tetragonal ordered Sn$_{0.3}$Si$_{0.7}$ (I$\bar{4}$m2), under 1.5 GPa pressure; GFN1-xTB (tight binding); cell volume per atom: 24.5 A^3/atom
cubic TiNbMoCu (F$\bar{4}$3m), under biaxial strain of +0.5% in the (001) plane; optB88-vdW; cell volume per atom: 15.8 A^3/atom